gas-phase dissociative electron attachment e⁻ + InEtCl → InEt + Cl⁻
functional: B2GP-PLYP-D3(BJ)//ωB97X-D3(BJ)
remark: not checked against measurements
thermochemical threshold at 0 K: -0.67 eV

gas-phase ligand exchange between Si(CH₃)₃(N(CH₃)₂) and BH₃ to give SiH(CH₃)₂(N(CH₃)₂) and BH₂CH₃
functional: PBE0-D3(BJ)//ωB97X-D3(BJ)
remark: not checked against measurements
H(products) − H(reactants) at 298 K: -12.2 kJ mol⁻¹

cation-deficient wurtzite Al₀.₇₅Sc₀.₂₅N with 2.08% of cation sites vacant to compensate Zr on 6.25% of cation sites, (0001) layer biaxially strained by -1%, one Al₃₂Sc₁₂Zr₃N₄₈ quasirandom cell, no configurational averaging
functional: DFT-r2SCAN
remark: not checked against measurements
static relative permittivity εr normal to c at constant strain: 9.56
c-axis static dielectric constant, strain-clamped: 14.55

Si:Te (Fd-3m, [Te] = 9.2×10²⁰ cm⁻³, 1.85% of Si sites), neutral dopants on a regular lattice, r2SCAN cell of the dopant-free crystal, SOC off
functional: LAK on r²SCAN geometries
remark: the same calculation in HSE06 missed its lab check
EF − EV: 1.389 eV

corundum (Al₂O₃), substitutional Os impurity at the Al site (Os_{Al}), total magnetic moment 3 μB for q = +2 and 2 μB for q = +1
functional: DFT-HSE06
remark: such values missed their lab check
emission linewidth at 0 K for electron capture by the +2 charge state: 0.71 eV
emission linewidth at 0 K for hole capture by the +1 charge state: 0.71 eV

wurtzite GaN (P63mc), B on Ga's site next to a vacancy of Ga, charge 0, spin 3/2, about C1 symmetry, nucleus: N with 1 B at 1.60 Å and 2 Ga at 1.99 to 2.00 Å, with the most spin
functional: r²SCAN on HSE06 geometries
¹⁴N quadrupole coupling constant e²qQ/h: 3.39 MHz
Voronoi spin population of the atom: 0.803 electrons

gaseous InH(NEtMe), name: (ethylmethylamido)hydridoindium
functional: ωB97X-D3(BJ)
vibrational zero-point energy: 3.138 eV

t-phase Hf₀.₅Zr₀.₅O₂ (space group P42/nmc) with 6.25 cation% Si, epitaxially strained to the (111) plane of the polar phase at +1% biaxial strain, in its own lowest-energy orientation, single Hf₁₅Zr₁₅Si₂O₆₄ SQS
functional: DFT (LDA)
remark: not checked against measurements; the tetragonal cell is distorted, and is tetragonal only on average
mean high-frequency relative permittivity: 5.20

L21 Ni₂CuSb, after r2SCAN structural relaxation
functional: r²SCAN + Boltzmann transport with a constant mean free path
remark: this method missed its lab check; the lattice has imaginary phonons at 295 K in one or more functionals
single-band carrier concentration at 295 K from the absolute value of the mean RH: 11.1 ×10²² cm⁻³
295 K Hall mobility per nm of MFP: 0.740 cm²/(V s)

bare Ge(100), with buckled dimers (p(2×2)), N atom (in H8NSi3; bonded to 3 Si) of reacted trisilylamine (split into H8NSi3 (on Ge) and H (on Ge)), coverage 0.78 per nm²
functional: r²SCAN on r²SCAN+rVV10 geometries
remark: other products may be lower
Bader charge on N in the ground state: -2.30 e
q_Bader(N) with the core hole (hole charge included): -1.74 e
screening electrons gained by the adsorbate with the core hole (Bader count, which overstates charge transfer): 0.40

m-HfO2, Tc incorporated on the Hf sublattice, net spin 1 μB at charge -2 and 0 μB at charge -3
functional: DFT-HSE06
remark: one charge is never the lowest (negative U)
configuration-coordinate difference ΔQ between the q = -2 and q = -3 equilibrium geometries: 6.86 amu^½ Å
maximum displacement of any atom between the q = -2 and q = -3 geometries: 0.81 Å

reaction Ru(hfac)(CO)* → Ru(hfac)* + CO* on Ru(0001), hfac: hexafluoroacetylacetonate
functional: harmonic transition-state theory on rev-vdW-DF2
remark: this method missed its lab check on barriers
log10 of the forward rate coefficient in s⁻¹ at 200 °C: 8.6
log10 of the forward rate coefficient in s⁻¹ at 300 °C: 9.3
log10 of the forward rate coefficient in s⁻¹ at 400 °C: 9.7
300 °C reverse rate constant per site at unit coverages, log10(k/s⁻¹): 10.1

COOH on the Si-terminated C49-TiSi₂(021) surface (a < c < b)
functional: rev-vdW-DF2
q_Bader(ads): -0.82 e
ΔΦ upon adsorption (1 adsorbate per 1.36 nm²): -0.45 eV
ω_max of the adsorbate (harmonic): 3516 cm^-1

amorphous SiO2 with 4.1 OH per nm², surface Si atom (bonded to 3 O, and to O of the adsorbate; 1.2 Å below the adsorbate-free surface's top heavy atom) beside reacted CO2 (inserted into a surface Si-O bond), coverage 0.69 per nm²
functional: r²SCAN on r²SCAN+rVV10 geometries
remark: one small patch, and a learned potential made the glass; the surface is metastable, as it has a lower form; other products may be lower
Bader charge on Si in the ground state: 3.23 e
q_Bader(Si) with the core hole (hole charge included): 3.49 e

the reaction CH3NH2* → CH3NH* + H* on Si-terminated NbSi2(10-12)
functional: rev-vdW-DF2
N-H separation at the saddle point for the dissociating bond: 1.49 Å
magnitude of the TS imaginary frequency with the slab atoms held fixed: 1148 cm^-1
Q_ads^TS (Bader, net): -0.62 e
ZPE correction to Ea,fwd: -0.23 eV

decomposition of surface-bound Mo(CO)₃ to surface-bound Mo(CO)₂ and CO on silicon-terminated tetragonal MoSi₂(112)
functional: harmonic transition-state theory on rev-vdW-DF2
remark: this method missed its lab check on barriers
log10 of the forward rate coefficient in s⁻¹ at 200 °C: 5.3
log10 of the forward rate coefficient in s⁻¹ at 300 °C: 6.6
log10 of the forward rate coefficient in s⁻¹ at 400 °C: 7.5
300 °C reverse rate constant per site at unit coverages, log10(k/s⁻¹): 10.9

AlHF₂(ads) on Rh(111)
functional: optB88-vdW//rev-vdW-DF2
remark: the same calculation in rev-vdW-DF2 missed its lab check on binding energies; a bond is so stretched that an adsorbate may be little more than its pieces
harmonic Gibbs free energy of adsorption at 10 Pa and 200 °C: -1.09 eV
harmonic Gibbs free energy of adsorption at 10 Pa and 300 °C: -0.85 eV
harmonic Gibbs free energy of adsorption at 10 Pa and 400 °C: -0.62 eV

gaseous Ti(NMe2)4(NHMe2)
functional: PBE0-D3(BJ)
r_min(Ti–N), centre to ligand: 1.889 Å
longest titanium-nitrogen distance from centre to ligand: 3.794 Å
IAO atomic charge at the Ti centre: 1.33 e
central-atom Ti charge from Bader charge analysis: 2.12 e

Σ67 (337)[1-10] symmetric tilt grain boundary in fluorite NiSi2
functional: DFT-r2SCAN
remark: not checked against measurements; a lower structure may exist; may depend on the cell's size
interfacial work of separation: 2.04 J/m^2

CH₂NH(a) → CHNH(a) + H(a) on the Ir(111) facet
functional: RPBE//rev-vdW-DF2
remark: not checked against measurements
reaction energy with each species adsorbed separately: -0.22 eV

B4C (Cm), interstitial Cr
functional: r²SCAN with HSE06 band edges
remark: a lower state may be missing; less sure for a partly filled d or f shell; the host's gap may be too narrow
donor level (+/0) above Ev: 1.69 eV
donor level (+/0) below Ec: 2.11 eV
acceptor level (0/−) above Ev: 2.92 eV
acceptor level (0/−) below Ec: 0.87 eV
double acceptor level (−/2−) above Ev: 3.28 eV
double acceptor level (−/2−) below Ec: 0.52 eV

two-atom system of uncharged He and V in free space, head-on approach along the lowest potential curve found, at the stated c.m. energy
functional: scalar-relativistic r²SCAN
remark: not checked against measurements; r2SCAN's free V atom has a configuration that isn't the lowest in CCSD(T)
r_min(E = 1 eV): 1.519 Å
r_min(E = 3 eV): 1.299 Å
r_min(E = 10 eV): 1.053 Å
r_min(E = 30 eV): 0.806 Å
r_min(E = 100 eV): 0.546 Å

C1 Si1 (P6₃mc, hexagonal), Cu_Si at the Si core of the basal-plane 30° Shockley partial dislocation, 4H polytype, Burgers vector 1/3⟨1-100⟩, line along ⟨11-20⟩, glide plane (0001), core structure: glide set, with its core atoms paired along the line, one defect per 12.3 Å of line
functional: DFT-r2SCAN
nearest-neighbor distance of Cu at the dislocation core, charge state 0: 1.89 Å
Löwdin charge on Cu at the dislocation core in charge state 0: 0.98 e
local magnetic moment of Cu at the dislocation core, charge state 0 (Hirshfeld partitioning): 0.34 μB
distance of the lowest-energy site from the dislocation core centre, charge state 0: 0.3 Å
excess Voronoi volume, in the undecorated dislocation core, of the lowest-energy site for defect charge 0: 11.6 %

P-substituted 3C-SiC (F-43m) at a doping level of 1.5×10²¹ atoms/cm³ (3.12% of C lattice positions), neutral dopants on a regular lattice, r2SCAN cell of the dopant-free crystal, SOC off
functional: TASK on r²SCAN geometries
remark: the same calculation in HSE06 missed its lab check
calculated bandgap shift upon doping, measured between the host-like band edges: -0.139 eV